Simulation summary

- HfNi5 (space group Cmmm), +3% biaxial strain in the (100) plane, other dimensions held: DFT-PBEsol (remark: doubtful: the average over energy may be far from the value at the Fermi level itself, and can even change the other way) density of states within about 0.2 eV of the Fermi level 1.121 states/eV per atom
- Cu3AsTe4 (space group I-42m), +2% uniaxial strain along [100]: hybrid DFT (HSE06) density of states within about 0.2 eV of the Fermi level 0.141 states/eV per atom
- In3BNSb3 (space group R3m): DFT-PBEsol density of states within about 0.2 eV of the Fermi level 0.333 states/eV per atom
- LaRuCoB2 (space group I-4m2): DFT (LDA) density of states within about 0.2 eV of the Fermi level 0.322 states/eV per atom
- Sr2RhGa (space group R3m): GAM density of states within about 0.2 eV of the Fermi level 0.715 states/eV per atom
- Mg2PtZn3 (space group R-3m): r²SCAN+SOC density of states within about 0.2 eV of the Fermi level 0.252 states/eV per atom
- Mn3Ge (space group I4/mmm), ε_biax = -0.5% in the (100) plane: DFT (LDA) (remark: not the ground state) density of states within about 0.2 eV of the Fermi level 1.114 states/eV per atom, mean Fermi velocity 2.151 10⁵ m/s, spin polarisation near the Fermi level 8.47 %, largest spin moment on one atom 1.464 μB [lab value: unstrained Mn3Ge (D0_22, I4/mmm): ordered moment = 1.9 μB (for Mn, 298 K, composition Mn3.4Ge, site II)]
- In4GaN2Sb3 (space group R3m): DFT (LDA) (remark: doubtful) density of states within about 0.2 eV of the Fermi level 0.231 states/eV per atom
- ordered Hf0.25Zr0.75N (space group Pm-3m): r²SCAN+D3(BJ) density of states within about 0.2 eV of the Fermi level 0.316 states/eV per atom
- W5Au (space group Cmmm), on the lattice of Ta5Au: hybrid DFT (HSE06) density of states within about 0.2 eV of the Fermi level 0.404 states/eV per atom
- W2Ru3Cu3 (space group Amm2): r²SCAN+SOC density of states within about 0.2 eV of the Fermi level 0.622 states/eV per atom
- Mg3Y (space group Pm-3m): DFT (LDA) density of states within about 0.2 eV of the Fermi level 0.906 states/eV per atom, mean Fermi velocity 4.268 10⁵ m/s, Drude plasma energy (mean over directions) 4.772 eV, resistivity times mean free path, ρλ (mean over directions) 10.88 10⁻¹⁶ Ω m²